When an Al_Co center (site 2 of 2) in Co₃Ni₂Si₁₀ in C2/m (1 out of 6) is calculated with GGA-PBE, the density of states within about 0.4 eV of the Fermi energy is 0.269 states/eV per atom.
We ran PW91 on a 2D sheet of Bi₂Sb₂Se₃Te₃ and found that its valence band maximum below the vacuum level is 5.5 eV.
We ran r²SCAN on a 2D sheet of Mo₃S₄Te₄W (remark: doubtful) and found that its valence band maximum below the vacuum level is 6.0 eV.
When NiSi in Pmmn is calculated with GGA-PBEsol, the electronic density of states at the Fermi level N(E_F) is 0.272 states/eV per atom and the average Fermi velocity is 5.844 10⁵ m/s.
We ran GGA-PBEsol on an In_Sn center (site 2 of 5) in NaSn₂ in C2/m (1 out of 16) and found that its lattice parameter a is 13.46 Å, its b is 6.778 Å, its length of lattice vector c is 15.53 Å, its ⟨d⟩ from the doped site to its 4 NNs is 2.909 Å and its lattice volume change on a per-atom basis is -0.591 %.
When the (110) facet of TaTi in Pm3̄m (d_slab = 9.3 Å) is calculated with GGA-PBE, the calculated energy band gap is 0.0 eV.
When a Ti_Ta center in Cr₄NbTa in F4̄3m (1 out of 4) is calculated with GGA-PBEsol, the substitutional energy is -0.1 eV.
We ran GGA-PBEsol on the (112̄0) facet of w-BN in P6₃mc (d_slab = 7.6 Å) and found that its E_surf is 2.6 J/m².
We ran PW91 on a neutral Li vacancy (site 2 of 2) in Li2TaNbO6 in R3 (40-atom cell) and found that its cell spin magnetic moment is 0.999 μ_B and its maximum site-projected spin moment is 0.073 μ_B.
When a Ga_Ge center in chalcopyrite GeP₂Zn (1 out of 8) is calculated with DFT-LDA, the lattice parameter a is 5.364 Å, the length of lattice vector c is 10.71 Å, the ⟨d⟩ from the doped site to its 4 NNs is 2.324 Å and the lattice volume change on a per-atom basis is -0.111 %.
We ran SCAN on Sc2AlBiO6 in R3 and found that its atomic volume is 12 Å³/atom.
We ran r²SCAN on the (101̄0) facet of CHf₂N in P3̄m1 (d_slab = 5.4 Å) and found that its density of states within about 0.2 eV of the Fermi energy is 0.668 states/eV per atom.